tetragonal Pt3Fe (P4/mmm, tetragonal), +0.5% (001) biaxial strain by PBEsol -> net magnetic moment 0.00 μB/atom; vs experiment: unstrained Pt3Fe (disordered fcc, Fm-3m): saturation moment per atom = 1 μB (disordered by cold working, low temperature)
cubic ZnCd3S4 (P-43m, cubic), +1% (001) biaxial strain by Stillinger-Weber (force field) (remark: without LO-TO splitting) -> highest zone-center phonon frequency 415 cm-1